Calculated properties

We ran HSE06+D3 on C7H8Cl2O4 (space group C2) and found that its shortest distance from Cl to its first shell of neighbours is 1.755 Å and its longest distance from Cl to its first shell of neighbours is 1.758 Å. We ran rev-vdW-DF2 on AsFCl2 (space group Cm, monoclinic) and found that its shortest distance from Cl to its first shell of neighbours is 2.236 Å and its longest distance from Cl to its first shell of neighbours is 2.236 Å. When Si2HCl5 (space group P2_1/c, monoclinic) is calculated with HSE06+D3, the shortest distance from Cl to its first shell of neighbours is 2.030 Å and the longest distance from Cl to its first shell of neighbours is 2.038 Å.